[MACE-MPA-0 (machine-learned potential)] BrCl5Cs2Ge (100) surface (space group I4mm, tetragonal), 7.3 Å film: surface energy per unit area = 0.10 J/m^2